{"formula": "monoclinic S2 Se1 Te1 Zr2", "sg": "Cm", "xc": "r2SCAN+D3(BJ)", "average distance between Zr and its 6 nearest neighbours [Å]": 2.680}
{"formula": "monoclinic C1 N1 Zr2", "sg": "C2/m", "xc": "DFT (r2SCAN)", "average distance between Zr and its 6 nearest neighbours [Å]": 2.325}
{"formula": "ZrCl4", "sg": "P2/c", "xc": "PBE+D3(BJ)", "average distance between Zr and its 6 nearest neighbours [Å]": 2.497}
{"formula": "monoclinic C1 N3 Zr4", "sg": "C2/m", "xc": "DFT (r2SCAN)", "average distance between Zr and its 6 nearest neighbours [Å]": 2.310}